Computed values

1. Ti3Co3SiGe2 (No. 189), P-62m order with 67% unlike pairs: GGA-PBE D_calc 6.759 g cm⁻³, average nearest-neighbor distance 2.448 angstrom